Calculated properties

Calculations on triclinic KAg<sub>2</sub>SbS<sub>3</sub> [P-1] (at the r2SCAN geometry) with r2SCAN0 yield a calculated E<sub>gap</sub> of 3.5 eV.